Calculated properties

Crystal  Case  Functional  Remark  Electron-impact ionization rate coefficient (Maxwellian electrons, kT = 2 eV) [m³/s]  Electron-impact ionization rate coefficient (Maxwellian electrons, kT = 3 eV) [m³/s]  Electron-impact ionization rate coefficient (Maxwellian electrons, kT = 5 eV) [m³/s]  Electron-impact ionization rate coefficient (Maxwellian electrons, kT = 10 eV) [m³/s]
gaseous As(CF3)3  name: tris(trifluoromethyl)arsine  binary-encounter-Bethe (BEB) theory on Hartree-Fock orbitals with an ωB97M-V threshold  not checked against measurements  6.5e-17  7.2e-16  6.8e-15  5.4e-14
gaseous B(tBu)Cl2  name: (tert-butyl)dichloroborane  binary-encounter-Bethe (BEB) theory on Hartree-Fock orbitals with an ωB97M-V threshold  not checked against measurements  2.2e-16  2.4e-15  1.9e-14  1.1e-13
gaseous MoMeF2  name: difluoro(methyl)molybdenum  binary-encounter-Bethe (BEB) theory on Hartree-Fock orbitals with an ωB97M-V threshold  not checked against measurements; Hartree-Fock's electronic state may differ from DFT's  1.7e-16  1.4e-15  9.2e-15  5.3e-14
gaseous SiMe2(OSiMe3)2  name: octamethyltrisiloxane  binary-encounter-Bethe (BEB) theory on Hartree-Fock orbitals with an ωB97M-V threshold  not checked against measurements  4.3e-16  4.4e-15  3.5e-14  2.1e-13
gaseous ZnCl(NEtMe)  name: chloro(ethylmethylamido)zinc  binary-encounter-Bethe (BEB) theory on Hartree-Fock orbitals with an ωB97M-V threshold  not checked against measurements  5e-16  3.4e-15  2.1e-14  1.1e-13
gaseous Zr(OH)  name: hydroxozirconium  binary-encounter-Bethe (BEB) theory on Hartree-Fock orbitals with an ωB97M-V threshold  not checked against measurements; Hartree-Fock's electronic state may differ from DFT's  2.5e-15  9.5e-15  3.2e-14  9.5e-14
gaseous GaCl2Br  name: bromodichlorogallium  binary-encounter-Bethe (BEB) theory on Hartree-Fock orbitals with an ωB97M-V threshold  not checked against measurements  1.9e-16  2e-15  1.5e-14  8.4e-14
gaseous TaHF2  name: difluorohydridotantalum  binary-encounter-Bethe (BEB) theory on Hartree-Fock orbitals with an ωB97M-V threshold  not checked against measurements; Hartree-Fock's electronic state may differ from DFT's; a ground state's spin is unsure  2.6e-16  1.7e-15  9.4e-15  4.5e-14
gaseous InCl(PH3)  name: chloro(phosphine)indium  binary-encounter-Bethe (BEB) theory on Hartree-Fock orbitals with an ωB97M-V threshold  not checked against measurements  5.4e-16  3.9e-15  2.2e-14  1e-13
gaseous GeMe3(CH2tBu)  name: trimethyl(neopentyl)germane  binary-encounter-Bethe (BEB) theory on Hartree-Fock orbitals with an ωB97M-V threshold  not checked against measurements  4.4e-16  4.1e-15  2.9e-14  1.7e-13
gaseous PF2Br  name: bromodifluorophosphine  binary-encounter-Bethe (BEB) theory on Hartree-Fock orbitals with an ωB97M-V threshold  not checked against measurements  1.4e-16  1.3e-15  9.2e-15  5.1e-14
gaseous TaCl4(acac)  name: (acetylacetonato)tetrachlorotantalum  binary-encounter-Bethe (BEB) theory on Hartree-Fock orbitals with an ωB97M-V threshold  not checked against measurements; Hartree-Fock's electronic state may differ from DFT's  4.3e-16  4.1e-15  3.1e-14  1.8e-13